Within r2SCAN+U, Rb₂NaWF₆ [Fm3̄m, no. 225] is found to have a nearest neighbours (W–F) of 2.07 Å, a nearest neighbours (Na–F) of 2.24 Å and a nearest neighbours (Rb–F) of 3.05 Å. Within r²SCAN, LaIr₃Pt₂ [P6/mmm, no. 191] is found to have a shear modulus of 97.5 GPa, a Young's modulus of 256 GPa, a Poisson ratio of 0.31, a density of 16.9 g/cm³, a hydrostatic bulk modulus of 224 GPa and a universal anisotropy index of 0.22.